Computed values

CoCu2Pd9 (P4/mmm, #123), neutral hydrogen interstitial, 48-atom simulation cell by r2SCAN meta-GGA (remark: not the ground state) → largest atomic shift in the host crystal 0.029 Å
Ag3KSe4Zr (P-43m, #215), bromine substituting for selenium, sublattice concentration 1/16 by r2SCAN+D3(BJ)-ATM (remark: doubtful) → substitution energy E_sub 1.06 eV